DFT results

* Cu4 Sc3 Y1 [#123], neutral Sc vacancy (site 2 of 3), 32 atoms per supercell: r2SCAN+SOC average DOS within approximately ±0.4 eV of the Fermi level 0.697 states/eV per atom
* C5 Nb1 Zr5 [#12], Mo-for-Zr substitution (site 1 of 3), sublattice concentration 1/15: DFT (PBEsol) (remark: doubtful: it relaxed to a cell whose proportions differ from the given one's by over 8%) average DOS within approximately ±0.4 eV of the Fermi level 0.357 states/eV per atom
* Ge1 Ni2 Sr1 [#194], neutral Ni antisite on the Ge site, 32 atoms per supercell: BEEF-vdW average DOS within approximately ±0.4 eV of the Fermi level 0.656 states/eV per atom
* Sb3 Se2 [#166]: v2-sregTM average DOS within approximately ±0.4 eV of the Fermi level 0.485 states/eV per atom
* CaMg4Sn3 [P4/mmm]: HSE12s average DOS within approximately ±0.4 eV of the Fermi level 0.174 states/eV per atom
* Ti6VMoC4 [R3m]: MGGAC average DOS within approximately ±0.4 eV of the Fermi level 0.661 states/eV per atom
* O8 Zr5 [#166]: MVS average DOS within approximately ±0.4 eV of the Fermi level 0.216 states/eV per atom
* Zr4FeNi [I422], Li substituting for Ni, 1 in 4: DFT (r2SCAN) average DOS within approximately ±0.4 eV of the Fermi level 1.090 states/eV per atom
* Cu2Sb-type manganese aluminum germanide [#129], Sn-for-Ge substitution, sublattice concentration 1/8: hybrid DFT (HSE06) average DOS within approximately ±0.4 eV of the Fermi level 0.295 states/eV per atom, spin polarization near the Fermi level -15.82 %, net spin magnetic moment per cell 28.91 μB, largest on-site spin moment 3.905 μB
* Al2 Ba1 In6 [#123]: DFT (r2SCAN) average DOS within approximately ±0.4 eV of the Fermi level 0.498 states/eV per atom, highest zone-center phonon frequency of the computed cell 292.4 cm^-1
* HfZrAg [I4mm], Na substituting for Zr, 1 in 9: DFT (r2SCAN) average DOS within approximately ±0.4 eV of the Fermi level 0.571 states/eV per atom
* Ta1 Ti1 W4 [#65], Sc-for-Ti substitution, sublattice concentration 1/6: DFT (r2SCAN) average DOS within approximately ±0.4 eV of the Fermi level 0.712 states/eV per atom
* alpha-Ti3C2Si, Pd-for-Si substitution, sublattice concentration 1/8: HISS average DOS within approximately ±0.4 eV of the Fermi level 0.241 states/eV per atom
* C1 Sb2 Sc4 [#139]: DFT (PBEsol) average DOS within approximately ±0.4 eV of the Fermi level 0.736 states/eV per atom
* Au8ZnAl2 [P-1]: SOGGA average DOS within approximately ±0.4 eV of the Fermi level 0.249 states/eV per atom
* LiSr2RuO6 [P21/c], Na substituting for Sr, 1 in 8: DFT (PBEsol) average DOS within approximately ±0.4 eV of the Fermi level 0.452 states/eV per atom, net spin magnetic moment per cell 0.000 μB, largest on-site spin moment 0.000 μB
* C1 Mo3 N3 Ta3 [#99]: HISS average DOS within approximately ±0.4 eV of the Fermi level 0.272 states/eV per atom
* Bi2 P1 Y3 [#164]: vdW-DF-cx average DOS within approximately ±0.4 eV of the Fermi level 0.222 states/eV per atom
* Au3 Bi1 Ca2 [#191], Sr-for-Ca substitution (next to 12 Au and 2 Ca), sublattice concentration 1/12: hybrid DFT (HSE06) (remark: doubtful) average DOS within approximately ±0.4 eV of the Fermi level 0.288 states/eV per atom
* B20 nickel monosilicide: DFT (LDA) average DOS within approximately ±0.4 eV of the Fermi level 0.338 states/eV per atom
* Mg4Ag5Bi [P4/mmm], Sb substituting for Bi, 1 in 4: DFT (LDA) (remark: doubtful) average DOS within approximately ±0.4 eV of the Fermi level 0.279 states/eV per atom
* Ba3 In7 Mg2 [#12], neutral In vacancy (6-fold site), 36 atoms per supercell: DFT (r2SCAN) average DOS within approximately ±0.4 eV of the Fermi level 0.447 states/eV per atom
* In1 Ir1 Rh1 Zr1 [#119]: optB88-vdW average DOS within approximately ±0.4 eV of the Fermi level 0.333 states/eV per atom
* V12Al3Sn [Pmmm], neutral Al vacancy (site 1 of 2), 32-atom cell: hybrid DFT (HSE06) average DOS within approximately ±0.4 eV of the Fermi level 0.853 states/eV per atom